{"compound": "Ni5Pd3Cu4Sn4", "space_group": "Pmmm", "method": "DFT (LDA)", "remark": "doubtful: it includes the strain energy of another functional's geometry", "energy of mixing from Pd2CuSn and Ni2CuSn in the Pmmm structure [meV/atom]": 27.24}